Simulation summary

SnGeS2Se2 in P3m1, superlattice with a 1 + 1 repeat by DFT-LDA → G_Hill 23.22 GPa, isotropic Young's modulus in the Voigt–Reuss–Hill (VRH) scheme 60.33 GPa, elastic tensor component C11 124.5 GPa, elastic tensor component C12 43.22 GPa, elastic tensor component C13 33.83 GPa, elastic tensor component C33 44.73 GPa
tantalum disulphide, 2D form, bilayer, parallel stacking, S above a hollow site by PBE+D3(BJ) → electron work function 5.94 eV
molybdenum(IV) telluride, 2D form, bilayer, one layer rotated by 180°, Te directly above Mo by PBE+D3(BJ) → binding energy per unit area between the two layers 0.588 J m⁻²
ordered CsI0.5Br0.5 in Pmma, superlattice with a 4 + 4 repeat by GGA-PBEsol → D_calc 4.641 g/cm^3, average nearest-neighbor distance 3.723 Å, lattice constant a 6.246 Å, cell parameter along the b axis 4.388 Å, unit-cell parameter c 24.68 Å, mean bond length at the I site for 8-fold coordination 3.858 Å